{"formula": "Zn2GaPN4", "sg": "I-4, No. 82", "case": "+1% (001) biaxial strain", "xc": "LDA", "volume [Å³ per atom]": 10.4}